Computed values

RhTeI [C2/m]
functional: r²SCAN+rVV10
formation enthalpy: -0.4 eV atom⁻¹